Formula  Case  Theory  Remark  Result
a free-standing (100) film of 6 cation layers cut from monoclinic (P21/c) HfO2  at -3% biaxial strain, bare  HSE06 on r²SCAN+rVV10 geometries  this method missed its lab check; the k-mesh can miss a band edge  ionisation energy I from bulk Ev (mean of top and bottom faces) 8.59 eV
free-standing Hf0.5Zr0.5O2 slab (parent phase: monoclinic P21/c, orientation: (101), cation layers: 5)  Hf and Zr in alternate planes, bare  HSE06 on r²SCAN+rVV10 geometries  this method missed its lab check; the k-mesh can miss a band edge  ionization energy from the bulk VBM at the surface with the higher vacuum level 8.02 eV; ionization energy from the bulk VBM at the surface with the lower vacuum level 7.27 eV